[HSE06] ferroelectric orthorhombic HfO2, Al–Al defect pair (Al_Hf–Al_Hf), charge -1, spin 1/2, about C1 symmetry, nucleus: O with 1 Al at 1.87 Å and 2 Hf at 2.15 to 2.26 Å, 2.85 Å from the atom with the most spin (remark: this charge is never the stable one; the electron may be partly the host's own): principal ¹⁷O hyperfine value (smallest in size) = -0.68 MHz, principal ¹⁷O hyperfine value (middle in size) = -0.78 MHz, principal ¹⁷O hyperfine value (largest in size) = -17.1 MHz, core-polarization part of the isotropic ¹⁷O hyperfine coupling = 4.44 MHz